Computed values

compound  symmetry  case  functional  remark  result
Zn5HgTe6  P3m1  -  PET-OMat-S (machine-learned potential)  -  bulk modulus 40 GPa
AgNaSc₂Se₂Te₂  P4/mmm, tetragonal  strained +1.8% in shear between [110] and [001]  DFT-PBEsol  -  density of states within about 0.2 eV of the Fermi level 0.263 states/eV per atom; energy relative to the unstrained cell 0.341 meV/atom; shear stress 0.280 GPa
titanium orthosilicate  Cmmm, orthorhombic  +1.6% axial strain in the [100] direction  DFT (r2SCAN)  -  theoretical band gap 1.58 eV
B₇N₈Sb  Cm, monoclinic  -  PBE+D3(BJ)  doubtful  density of states within about 0.4 eV of the Fermi level 0.047 states/eV per atom
NbW2ReS8  Pmm2  +0.8% uniaxial strain along [001]  DFT-PBEsol  -  hole mass (harmonic mean over directions) 0.706 m_e
Zr3NbMo2N6  Cm  +1% biaxial strain in the (010) plane, other dimensions held  DFT (r2SCAN)  -  theoretical band gap 0.00 eV
CHf₂N₄Zr₃  R-3m, rhombohedral  -  DFT (LDA)  doubtful: it includes the strain energy of another functional's geometry  formation energy -2.18 eV per atom
Ti4C3Si  P63/mmc  -  DFT-PBEsol  -  lowest optical phonon at the zone centre (negative if imaginary) 76.59 cm⁻¹
As₂CuP₂Pd₅  Fmm2, orthorhombic  (010) in-plane biaxial strain of +2.4%  DFT-PBEsol  -  volume 17.6 Å³ per atom
CuAuO2  R-3m  on the lattice of CuScO2  DFT-PBEsol  -  density of states within about 0.2 eV of the Fermi level 0.760 states/eV per atom; mean Fermi velocity 2.320 10⁵ m/s
In3GaN4  P3m1  -  PET-MAD-S 1.6 (machine-learned potential)  -  formation energy -0.21 eV per atom
zirconium nitride  P6₃/mmc, hexagonal  -  DFT-PBE  doubtful  density of states within about 0.2 eV of the Fermi level 0.310 states/eV per atom; mean Fermi velocity 5.703 10⁵ m/s